| crystal | theory | remark | result |
|---|---|---|---|
| a-In₉As₃₄Se₅₇ (at.%) | r2SCAN+rVV10 | a learned potential made the glass; this method failed its lab check; its conductivities tend to be low | Allen–Feldman κ at 100 K 0.140 W/m-K; Allen–Feldman κ at 150 K 0.149 W/m-K; Allen–Feldman κ at 200 K 0.153 W/m-K; Allen–Feldman κ at 250 K 0.155 W/m-K; Allen–Feldman κ at 400 K 0.157 W/m-K; Allen–Feldman κ at 500 K 0.158 W/m-K |
| a-Al₂O₃–B₂O₃ (71 mol% Al₂O₃, 29 mol% B₂O₃) | r2SCAN+rVV10 | a learned potential made the glass; this method failed its lab check; its conductivities tend to be low | Allen–Feldman κ at 100 K 0.485 W/m-K; Allen–Feldman κ at 150 K 0.755 W/m-K; Allen–Feldman κ at 200 K 0.963 W/m-K; Allen–Feldman κ at 250 K 1.12 W/m-K; Allen–Feldman κ at 400 K 1.38 W/m-K; Allen–Feldman κ at 500 K 1.47 W/m-K |
| a-SnO₂–Ga₂O₃–ZnO–In₂O₃ (55.3 mol% SnO₂, 14.7 mol% Ga₂O₃, 27.1 mol% ZnO, 2.9 mol% In₂O₃) | r2SCAN+rVV10 | a learned potential made the glass; this method failed its lab check; its conductivities tend to be low | Allen–Feldman κ at 600 K 0.943 W/m-K |
| a-ZnO–In₂O₃–SiO₂–HfO₂ (40.2 mol% ZnO, 14.9 mol% In₂O₃, 29.9 mol% SiO₂, 14.9 mol% HfO₂) | r2SCAN+rVV10 | a learned potential made the glass; this method failed its lab check; its conductivities tend to be low | Allen–Feldman κ at 600 K 0.768 W/m-K |
| amorphous Si69Ca31 oxynitride with 52% N | r2SCAN+rVV10 | a learned potential made the glass; this method failed its lab check; its conductivities tend to be low | Allen–Feldman κ at 600 K 1.13 W/m-K |
| a-Si₀.₈₁Al₀.₁₉O₀.₇₆N₀.₇₆ | r2SCAN+rVV10 | a learned potential made the glass; this method failed its lab check; its conductivities tend to be low | Allen–Feldman κ at 600 K 1.50 W/m-K |
| a-Hf₀.₃₉Zr₀.₂₇La₀.₂₆Al₀.₀₈O₀.₈₈N₀.₆₄ | r2SCAN+rVV10 | a learned potential made the glass; this method failed its lab check; its conductivities tend to be low | Allen–Feldman κ at 600 K 0.862 W/m-K |
| a-Ta₂O₅–Nb₂O₅–HfO₂–GeO₂ (30 mol% Ta₂O₅, 23.8 mol% Nb₂O₅, 27.7 mol% HfO₂, 18.5 mol% GeO₂) | r2SCAN+rVV10 | a learned potential made the glass; this method failed its lab check; its conductivities tend to be low | Allen–Feldman κ at 600 K 0.770 W/m-K |
| amorphous Zr50Ti42La8 oxide | r2SCAN+rVV10 | a learned potential made the glass; this method failed its lab check; its conductivities tend to be low | Allen–Feldman κ at 600 K 1.21 W/m-K |
| amorphous Si57Al16Mg16Sr11 oxide | r2SCAN+rVV10 | a learned potential made the glass; this method failed its lab check; its conductivities tend to be low | Allen–Feldman κ at 100 K 0.446 W/m-K; Allen–Feldman κ at 150 K 0.623 W/m-K; Allen–Feldman κ at 200 K 0.747 W/m-K; Allen–Feldman κ at 250 K 0.835 W/m-K; Allen–Feldman κ at 400 K 0.985 W/m-K; Allen–Feldman κ at 500 K 1.04 W/m-K |
| a-Ge₅Te₆₂Se₃₃ (at.%) | r2SCAN+rVV10 | a learned potential made the glass; this method failed its lab check; its conductivities tend to be low | Allen–Feldman κ at 100 K 0.128 W/m-K; Allen–Feldman κ at 150 K 0.133 W/m-K; Allen–Feldman κ at 200 K 0.134 W/m-K; Allen–Feldman κ at 250 K 0.135 W/m-K; Allen–Feldman κ at 400 K 0.136 W/m-K; Allen–Feldman κ at 500 K 0.136 W/m-K |
| a-Sn₇As₂₅Se₆₈ (at.%) | r2SCAN+rVV10 | a learned potential made the glass; this method failed its lab check; its conductivities tend to be low | Allen–Feldman κ at 600 K 0.150 W/m-K |
| a-GeO₂–Ga₂O₃–SnO₂–WO₃ (34.3 mol% GeO₂, 14.3 mol% Ga₂O₃, 28.6 mol% SnO₂, 22.9 mol% WO₃) | r2SCAN+rVV10 | a learned potential made the glass; this method failed its lab check; its conductivities tend to be low | Allen–Feldman κ at 100 K 0.318 W/m-K; Allen–Feldman κ at 150 K 0.411 W/m-K; Allen–Feldman κ at 200 K 0.473 W/m-K; Allen–Feldman κ at 250 K 0.517 W/m-K; Allen–Feldman κ at 400 K 0.591 W/m-K; Allen–Feldman κ at 500 K 0.617 W/m-K |
| amorphous Hf74Si26 oxynitride with 11% N | r2SCAN+rVV10 | a learned potential made the glass; this method failed its lab check; its conductivities tend to be low | Allen–Feldman κ at 600 K 0.817 W/m-K |
| a-Si₀.₈₆Y₀.₁₄O₀.₄N₁.₀₂ | r2SCAN+rVV10 | a learned potential made the glass; this method failed its lab check; its conductivities tend to be low | Allen–Feldman κ at 600 K 1.37 W/m-K |
| a-HfO₂–SiO₂–BaO–Al₂O₃ (69.1 mol% HfO₂, 14.4 mol% SiO₂, 13.4 mol% BaO, 3.1 mol% Al₂O₃) | r2SCAN+rVV10 | a learned potential made the glass; this method failed its lab check; its conductivities tend to be low | Allen–Feldman κ at 600 K 0.774 W/m-K |
| a-Al₂O₃–La₂O₃–Y₂O₃ (66 mol% Al₂O₃, 22 mol% La₂O₃, 12 mol% Y₂O₃) | r2SCAN+rVV10 | a learned potential made the glass; this method failed its lab check; its conductivities tend to be low | Allen–Feldman κ at 100 K 0.414 W/m-K; Allen–Feldman κ at 150 K 0.598 W/m-K; Allen–Feldman κ at 200 K 0.733 W/m-K; Allen–Feldman κ at 250 K 0.831 W/m-K; Allen–Feldman κ at 400 K 0.993 W/m-K; Allen–Feldman κ at 500 K 1.05 W/m-K |
| a-Sb₅₄Te₄₆ (at.%) | r2SCAN+rVV10 | a learned potential made the glass; this method failed its lab check; its conductivities tend to be low | Allen–Feldman κ at 600 K 0.172 W/m-K |
| a-Bi₂O₃–Nb₂O₅–Al₂O₃ (63 mol% Bi₂O₃, 25 mol% Nb₂O₅, 12 mol% Al₂O₃) | r2SCAN+rVV10 | a learned potential made the glass; this method failed its lab check; its conductivities tend to be low | Allen–Feldman κ at 600 K 0.628 W/m-K |
| a-SiO₂–La₂O₃–B₂O₃ (75.8 mol% SiO₂, 18.6 mol% La₂O₃, 5.6 mol% B₂O₃) | r2SCAN+rVV10 | a learned potential made the glass; this method failed its lab check; its conductivities tend to be low | Allen–Feldman κ at 600 K 0.757 W/m-K |
| a-Ag₅Sb₂₅Te₂₀Se₅₀ (at.%) | r2SCAN+rVV10 | a learned potential made the glass; this method failed its lab check; its conductivities tend to be low | Allen–Feldman κ at 100 K 0.150 W/m-K; Allen–Feldman κ at 150 K 0.158 W/m-K; Allen–Feldman κ at 200 K 0.160 W/m-K; Allen–Feldman κ at 250 K 0.162 W/m-K; Allen–Feldman κ at 400 K 0.163 W/m-K; Allen–Feldman κ at 500 K 0.164 W/m-K |
| amorphous Sn72In23Ga5 oxide | r2SCAN+rVV10 | a learned potential made the glass; this method failed its lab check; its conductivities tend to be low | Allen–Feldman κ at 100 K 0.423 W/m-K; Allen–Feldman κ at 150 K 0.565 W/m-K; Allen–Feldman κ at 200 K 0.665 W/m-K; Allen–Feldman κ at 250 K 0.736 W/m-K; Allen–Feldman κ at 400 K 0.847 W/m-K; Allen–Feldman κ at 500 K 0.881 W/m-K |
| a-ZrO₂–TiO₂ (87 mol% ZrO₂, 13 mol% TiO₂) | r2SCAN+rVV10 | a learned potential made the glass; this method failed its lab check; its conductivities tend to be low | Allen–Feldman κ at 600 K 1.28 W/m-K |
| amorphous Si70Al22Zr8 oxynitride with 44% N | r2SCAN+rVV10 | a learned potential made the glass; this method failed its lab check; its conductivities tend to be low | Allen–Feldman κ at 600 K 1.39 W/m-K |
| a-Al₂O₃–Nb₂O₅–TiO₂ (43.5 mol% Al₂O₃, 30.4 mol% Nb₂O₅, 26.1 mol% TiO₂) | r2SCAN+rVV10 | a learned potential made the glass; this method failed its lab check; its conductivities tend to be low | Allen–Feldman κ at 100 K 0.466 W/m-K; Allen–Feldman κ at 150 K 0.685 W/m-K; Allen–Feldman κ at 200 K 0.847 W/m-K; Allen–Feldman κ at 250 K 0.965 W/m-K; Allen–Feldman κ at 400 K 1.16 W/m-K; Allen–Feldman κ at 500 K 1.23 W/m-K |
| amorphous As6Se94 | r2SCAN+rVV10 | a learned potential made the glass; this method failed its lab check; its conductivities tend to be low | Allen–Feldman κ at 600 K 0.138 W/m-K |
| amorphous Hf46Al38Si16 oxide | r2SCAN+rVV10 | a learned potential made the glass; this method failed its lab check; its conductivities tend to be low | Allen–Feldman κ at 600 K 1.01 W/m-K |
| amorphous B48N44H8 at 2.924 g/cm³ | r2SCAN+rVV10 | a learned potential made the glass; this method failed its lab check; its conductivities tend to be low | Allen–Feldman κ at 100 K 0.463 W/m-K; Allen–Feldman κ at 150 K 0.882 W/m-K; Allen–Feldman κ at 200 K 1.31 W/m-K; Allen–Feldman κ at 250 K 1.70 W/m-K; Allen–Feldman κ at 400 K 2.52 W/m-K; Allen–Feldman κ at 500 K 2.85 W/m-K |
| a-HfO₂-ZrO₂ (molar ratio 93:7) | r2SCAN+rVV10 | a learned potential made the glass; this method failed its lab check; its conductivities tend to be low | Allen–Feldman κ at 600 K 1.04 W/m-K |
| amorphous Si12Se88 | r2SCAN+rVV10 | a learned potential made the glass; this method failed its lab check; its conductivities tend to be low | Allen–Feldman κ at 100 K 0.118 W/m-K; Allen–Feldman κ at 150 K 0.124 W/m-K; Allen–Feldman κ at 200 K 0.127 W/m-K; Allen–Feldman κ at 250 K 0.128 W/m-K; Allen–Feldman κ at 400 K 0.130 W/m-K; Allen–Feldman κ at 500 K 0.131 W/m-K |
| a-Si₀.₇₃Y₀.₂₇O₀.₇₈N₀.₇₂ | r2SCAN+rVV10 | a learned potential made the glass; this method failed its lab check; its conductivities tend to be low | Allen–Feldman κ at 600 K 1.11 W/m-K |
| amorphous Sb33Ge30S37 | r2SCAN+rVV10 | a learned potential made the glass; this method failed its lab check; its conductivities tend to be low | Allen–Feldman κ at 600 K 0.183 W/m-K |